Q: What does MACE-MPA-0 (machine-learned potential) give for Heusler TiCo2Mn [Fm-3m]?
A: The formation energy is -0.28 eV per atom.